Simulation summary

trigonal SnPbMg2Se2Te2 in P3m1, -3% (0001) biaxial strain | WC | hole mass (harmonic mean over directions): 0.553 m_e | energy relative to the unstrained cell: 12.25 meV/atom | mean in-plane stress, positive in tension: -2.162 GPa
PbSnSeTe in P63mc | r²SCAN+rVV10 | hole mass (harmonic mean over directions): 0.382 m_e
cubic KBaAs in F-43m | r²SCAN (remark: doubtful) | hole mass (harmonic mean over directions): 1.274 m_e
rhombohedral VS2H in R3m | DFT-LDA | hole mass (harmonic mean over directions): 1.990 m_e
trigonal InGa7Se7S in P3m1 | DFT-LDA | hole mass (harmonic mean over directions): 0.231 m_e
trigonal BaPbZn2O2S2 in P3m1 | rev-vdW-DF2 | hole mass (harmonic mean over directions): 1.209 m_e | shear modulus (Hill average): 25.79 GPa | Young's modulus (Hill average): 68.31 GPa | elastic constant C11: 100.9 GPa | elastic constant C12: 50.53 GPa
monoclinic Ba2Bi2O5 in P21/c | GGA-PBEsol | hole mass (harmonic mean over directions): 1.351 m_e
Ag3InP2O8 in C2/m, -1.5% biaxial strain in the (001) plane | DFT-LDA | hole mass (harmonic mean over directions): 2.754 m_e
tetragonal Ba4SbTe2I in I4/mmm | LAK | hole mass (harmonic mean over directions): 0.469 m_e
trigonal Ca3SrTa2O9 in P-3m1 | TPSS (remark: doubtful) | hole mass (harmonic mean over directions): 1.808 m_e
rhombohedral CaMgPH in R-3m, +1% (0001) biaxial strain | HLE17 | hole mass (harmonic mean over directions): 0.589 m_e
trigonal Ga2SiGeO6 in P31m | DFT-LDA (remark: doubtful) | hole mass (harmonic mean over directions): 1.031 m_e
Na2Ta2Se3S in P3m1, +2% biaxial strain in the (0001) plane | DFT-LDA | hole mass (harmonic mean over directions): 0.662 m_e | energy relative to the unstrained cell: 7.754 meV/atom | mean in-plane stress, positive in tension: 3.476 GPa
trigonal SnPtS4 in P-3m1 | r²SCAN+rVV10 | hole mass (harmonic mean over directions): 1.069 m_e
monoclinic C5H5NO3S in P21/c, 6 GPa | DFT-LDA (remark: doubtful) | hole mass (harmonic mean over directions): 5.024 m_e
Cu2HgSiS2Se2 in Fmm2 | TASK | hole mass (harmonic mean over directions): 0.441 m_e
tetragonal BeAg2F4 in I-42m | SCAN (remark: doubtful) | hole mass (harmonic mean over directions): 2.166 m_e
Ruddlesden-Popper strontium orthotitanate in I4/mmm, uniaxial strain ∥ [110]: +3% | GGA-PBEsol (remark: doubtful) | hole mass (harmonic mean over directions): 1.512 m_e
monoclinic ZnAlInS2Te2 in C2 | r²SCAN (remark: doubtful) | hole mass (harmonic mean over directions): 0.384 m_e
triclinic CuGaCl4 in P-1 | rev-vdW-DF2 (remark: doubtful) | hole mass (harmonic mean over directions): 3.212 m_e
hexagonal gallium(III) selenide in P61 | GGA-PBEsol | hole mass (harmonic mean over directions): 0.397 m_e
B8 magnesium telluride | GGA-PBEsol | hole mass (harmonic mean over directions): 0.294 m_e
tetragonal LiGaSnSe4 in I-4 | GGA-PBEsol | hole mass (harmonic mean over directions): 0.390 m_e
monoclinic ordered GeSe0.25Te0.75 in Pm, uniaxial strain ∥ [100]: +1.6% | rev-vdW-DF2 (remark: doubtful: the gap is so narrow that the bands may be inverted) | hole mass (harmonic mean over directions): 0.117 m_e
monoclinic Si3C4 in C2/m, shear strain of +1.5% between the [100] and [010] directions | r²SCAN | hole mass (harmonic mean over directions): 0.432 m_e | energy relative to the unstrained cell: 1.435 meV/atom | shear stress: 3.075 GPa
BaPbZr2O6 in Amm2 | PBEsol+U | hole mass (harmonic mean over directions): 0.840 m_e
cubic KCaHgSb in P-43m, in the KBaHgSb lattice | r²SCAN (remark: doubtful) | hole mass (harmonic mean over directions): 0.654 m_e
rhombohedral ordered Hg0.4Mg0.6Te in R3m | GGA-PBEsol | hole mass (harmonic mean over directions): 0.126 m_e
K2H2Te in C2/c | mBJ (remark: doubtful) | hole mass (harmonic mean over directions): 8.717 m_e
monoclinic C6H6N2OSe2 in P21 | rVV10 (remark: doubtful) | hole mass (harmonic mean over directions): 2.290 m_e
monoclinic C3Cl3N3 in C2/c | DFT-LDA | hole mass (harmonic mean over directions): 2.022 m_e
N in P-1, at 3 GPa | PBEsol+D3 | hole mass (harmonic mean over directions): 4.276 m_e